Calculated properties

LiAg3I4 in C2/m by DFT (PBE) => mean bond length between the I site and its 6 nearest neighbours 3.073 Å